At the r2SCAN+rVV10 level, a surface N atom (bonded to 3 H and Si; donating an H bond to Br, donating an H bond to N; level with the adsorbate-free surface's top heavy atom) beside reacted HBr (split into Br (with no bond to the surface) and H (on N)) on Si(100)-2×1 surface saturated with H–Si–Si–NH2 dimers, all oriented the same way within a row (coverage 0.85 per nm²) (remark: other products may be lower) shows a minimum N–H bond length of 1.02 Å, a length of the longest nitrogen–hydrogen bond of 1.07 Å, a N–Si bond length of 1.87 Å, a hydrogen-bond distance from the donated H to the N acceptor of 2.16 Å and a hydrogen-bond distance from the donated H to the Br acceptor of 2.07 Å.
According to PBE0-D3(BJ)//ωB97X-D3(BJ), the gas-phase dissociative ionization e⁻ + SiH2Br2 → SiH2Br + Br⁺ + 2 e⁻ (remark: not checked against measurements) has a 0 K thermochemical limit for the reaction of 15.61 eV.